First-principles data

When KAlO2 (Pbca) (-1.6% biaxial strain in the (001) plane) is calculated with LDA (remark: doubtful), the directional harmonic mean hole mass ⟨1/mh*⟩⁻¹ is 3.078 m₀.

We ran LDA on CN6O (Pnma, #62) (remark: doubtful) and found that its directional harmonic mean hole mass ⟨1/mh*⟩⁻¹ is 3.432 m₀.

We ran PBEsol on calcium pyroantimonate (Ca2Sb2O7) (P2_1, #4) (remark: doubtful) and found that its directional harmonic mean hole mass ⟨1/mh*⟩⁻¹ is 2.531 m₀.

We ran PBEsol on Ge2N2O (Imm2, #44) (+2% biaxial strain in the (100) plane) and found that its directional harmonic mean hole mass ⟨1/mh*⟩⁻¹ is 1.309 m₀, its elastic strain energy is 5.527 meV per atom and its ⟨σ∥⟩ (tension positive) is 3.462 GPa.